Simulation summary

r²SCAN gives Ge_Sn in LiNbO3-type manganese metastannate (1 in 8) (remark: doubtful: it includes the strain energy of another functional's geometry) a substitution energy of 0.6 eV.

PBE+D3(BJ) gives a sheet of InGaSSe (Cm) (2 layers) (remark: doubtful) an electron affinity of 4.2 eV.

PBE+D4 predicts that a (001)-oriented surface of CuAl (Pmmn) (5.2 Å film) (remark: doubtful: it includes the strain energy of another functional's geometry) has a surface energy of 1.7 J/m2.

GGA-PBEsol predicts that V_O^0 in TiSrO2Se (P4mm) (30-atom cell) has a maximum change in position of a host atom of 0.344 angstrom.

GGA-PBEsol predicts that the (11-20) surface of WC-type NbN (P-6m2) (5.9 Å film) has a density of states within about 0.2 eV of the Fermi energy of 0.606 states/eV per atom.

PBE+D3(BJ) gives vanadium at the Mo position (site 1 of 3) in ReMo3S8 (Pmm2) (1 in 6) a substitution energy of -0.5 eV.

r²SCAN+rVV10 gives an isolated sheet of MoSeTe (Cm) (2 layers) (remark: doubtful) an electron affinity of 3.9 eV.

r²SCAN predicts that the (100) surface of VWN2 (Imm2) (9.8 Å film) has a surface energy of 2.8 J/m2.